DFT results

Calculations on Mn$_5$ZnO$_8$ (F$\bar{4}$3m) with PBE+U yield a max. atomic spin moment m$_s$ of 4.530 μ_B.